First-principles data

the first transition state in the aqueous cleavage of the In-O bond of InCl2(H2O)-OIn(OH)2(H2O) (a cluster model of In2O3) by HF, 3 further explicit waters, etchant at 1 mol/L, a path on which the metal first binds the new group; at this point: In-F forms
functional: ωB97M-V/SMD//B3LYP-D4
In-O Wiberg bond order (bond to the leaving group): 0.37
intrinsic atomic orbital charge on the central In: 1.32 e
intrinsic atomic orbital charge on the leaving O: -0.89 e
In-F Wiberg bond order (forming bond): 0.12